First-principles data

r2SCAN+SOC run on CrB-type NbB finished: formation energy from the elements = -0.9 eV/atom
AM05 run on rhombohedral Cd7S2Se3Te2 in R3m, #160 (remark: doubtful: it includes the strain energy of another functional's geometry) finished: formation energy from the elements = -0.5 eV/atom
LDA run on tetragonal ZnBa2 in I4/mcm, #140 finished: formation energy from the elements = -0.1 eV/atom
PBEsol run on tetragonal AgScTe2 in P-421m, #113 finished: formation energy from the elements = -0.8 eV/atom
MS0 run on hexagonal GaRuTi in P-62m, #189 finished: formation energy from the elements = -0.7 eV/atom
BEEF-vdW run on trigonal SeAs2O6F2 in P-3, #147 finished: formation energy from the elements = -1.1 eV/atom
PBEsol run on tetragonal MgCaS2 in P4/mmm, #123 finished: formation energy from the elements = -1.8 eV/atom
PET-MAD-S 1.6 (machine-learned potential) run on tetragonal In2At3 in I41/amd, #141 finished: formation energy from the elements = -0.5 eV/atom
RPA@r2SCAN run on tetragonal NiVTi2 in P4/mmm, #123 finished: formation energy from the elements = -0.2 eV/atom
HSE06 run on SrZn2Ga in R-3m finished: formation energy from the elements = -0.2 eV/atom
MS-PBEl run on HfVSi2C4 in P3m1 finished: formation energy from the elements = 0.0 eV/atom
HSE06 run on rhombohedral BiSrCdAsO6 in R3, #146 finished: formation energy from the elements = -1.5 eV/atom
r2SCAN+SOC run on tetragonal ordered CuIn0.5Ga0.5 in P4/mmm, #123 finished: formation energy from the elements = 0.1 eV/atom
RPA@r2SCAN run on triclinic VN2F4 in P-1, #2 (remark: doubtful: it includes the strain energy of another functional's geometry) finished: formation energy from the elements = -2.0 eV/atom
WC run on orthorhombic AlGaZn2La in Imm2, #44 (remark: doubtful: it includes the strain energy of another functional's geometry) finished: formation energy from the elements = -0.5 eV/atom
LDA run on GaSe in P63/mmc, started as NiAs type (remark: doubtful: it includes the strain energy of another functional's geometry) finished: formation energy from the elements = -0.4 eV/atom [expt.: GaSe (phase not stated): formation enthalpy -161.2 kJ/mol]
rVV10 run on cubic PdFe4Cr in F-43m, #216 (remark: doubtful) finished: formation energy from the elements = 0.1 eV/atom
PBEsol run on triclinic PtK4P2S8 in P-1, #2 finished: formation energy from the elements = -0.9 eV/atom
r2SCAN+D3(BJ)-ATM run on monoclinic ScK3Br6 in C2/m, #12 (remark: doubtful: it includes the strain energy of another functional's geometry) finished: formation energy from the elements = -2.2 eV/atom
HSE06 run on Y4SiSeS2 in P2/m (remark: doubtful: it includes the strain energy of another functional's geometry) finished: formation energy from the elements = -1.9 eV/atom
r2SCAN+SOC run on rhombohedral PbSn3Si in R3m, #160 (remark: doubtful: it includes the strain energy of another functional's geometry) finished: formation energy from the elements = 0.2 eV/atom
r2SCAN run on Bi2Te2SeS in P-1 finished: formation energy from the elements = -0.3 eV/atom
PBEsol+D3(BJ) run on Al6AsP2Sb3 in C2/m (remark: doubtful: it includes the strain energy of another functional's geometry) finished: formation energy from the elements = -0.1 eV/atom
MACE-MPA-0+D3(BJ) (machine-learned potential) run on GaAlS3 in Cmc21 finished: formation energy from the elements = -1.0 eV/atom